With r²SCAN+rVV10, we obtain for Sr3Bi2Te2S4 (space group R-3m) a volume of 29.5 Å³ per atom.
Calculations on Cr3Ge (space group #223) with r2SCAN yield a mean Bader charge (Cr) of 0.34 e and a mean Bader charge (Ge) of -1.02 e.